Simulation summary

| Compound | Space group | Theory | Enthalpy of formation [eV atom⁻¹] |
|---|---|---|---|
| Ti<sub>4</sub>AuZnC<sub>2</sub> | P-6m2, no. 187 | r²SCAN | -0.68 |
| Ba<sub>2</sub>Si<sub>2</sub>Te<sub>5</sub> | Pna2<sub>1</sub>, no. 33 | r²SCAN+rVV10 | -1.05 |
| D019 TiCo<sub>3</sub> | - | r²SCAN | -0.11 |
| Ca<sub>3</sub>TcO<sub>6</sub> | R-3, no. 148 | r²SCAN | -2.65 |
| K<sub>2</sub>Ce<sub>2</sub>HfS<sub>6</sub> | C2/m, no. 12 | r²SCAN+rVV10 | -2.03 |
| Sr<sub>2</sub>YZrAs<sub>4</sub> | P2/m, no. 10 | r²SCAN+rVV10 | -1.42 |
| WPt<sub>6</sub>Cu | P4/mmm, no. 123 | r²SCAN | -0.27 |
| RhPdP | F-43m, no. 216 | r²SCAN | -0.62 |
| RaAm<sub>2</sub>Si<sub>2</sub>S<sub>8</sub> | Cc, no. 9 | r²SCAN+rVV10 | -1.54 |
| Sc<sub>5</sub>Rh<sub>2</sub>In<sub>4</sub> | Pbam, no. 55 | r²SCAN | -0.77 |
| Mg<sub>3</sub>IrCu<sub>2</sub> | P-3m1, no. 164 | r²SCAN | -0.19 |
| CsP2SeO8 | C2/m | r²SCAN | -1.73 |
| PuBrCl<sub>3</sub> | Cmcm, no. 63 | r²SCAN+rVV10 | -1.95 |
| Yb<sub>2</sub>NiOs<sub>3</sub> | R-3m, no. 166 | r²SCAN | -0.25 |
| Sb<sub>7</sub>O<sub>6</sub>F<sub>9</sub> | Aem2, no. 39 | r²SCAN+rVV10 | -1.99 |
| Y<sub>2</sub>ZnGa<sub>5</sub> | I4mm, no. 107 | r²SCAN | -0.51 |
| Rb<sub>3</sub>LaU<sub>2</sub>Te<sub>6</sub> | C2/m, no. 12 | r²SCAN+rVV10 | -1.41 |
| Fe(SO<sub>4</sub>)<sub>2</sub> | R3, no. 146 | r²SCAN+U | -1.36 |
| Tl2BrCl | Fm-3m | r²SCAN+rVV10 | -1.08 |
| Y<sub>2</sub>CuZn<sub>16</sub> | R3m, no. 160 | r²SCAN | -0.28 |
| SrCaBiSbO<sub>6</sub> | P222, no. 16 | r²SCAN | -2.20 |
| ordered Ba<sub>0.5</sub>Ca<sub>0.5</sub>GaSi | P6<sub>3</sub>/mmc, no. 194 | r²SCAN | -0.54 |
| TlReBr<sub>6</sub> | C2/c, no. 15 | r²SCAN+rVV10 | -0.53 |
| CsCeCl<sub>5</sub> | C2/c, no. 15 | r²SCAN+rVV10 | -2.33 |